DFT results

PGaO2S [P4mm]
functional: DD-r²SCANH
computed band gap: 1.1 eV

VBa$_{2}$O$_{4}$ [I4/mmm, #139], +2% biaxial strain in the (100) plane
functional: hybrid DFT (HSE06)
remark: without LO-TO splitting
top optical phonon: 576 cm⁻¹